compound, space group, system, functional, remark, result
SSb₄SeTe₄, -, "atomically thin sheet, -1% uniaxial strain along a shortest lattice vector", revTPSS, doubtful, ionization potential 4.9 eV
C₂H₄N₂S₂, P2₁/c, at 3 GPa, rVV10, doubtful, hole mass (harmonic mean over directions) 2.200 m_e
B₈CrMn, P2/m, -, HSEsol, -, density of states within about 0.2 eV of the Fermi level 0.054 states/eV per atom; spin polarisation near the Fermi level 1.26 %; largest spin moment on one atom 0.863 μB
C₂₃H₁₂F₃NO₆S₄, P1̄, -, HSE06+D3(BJ), -, computed band gap 1.8 eV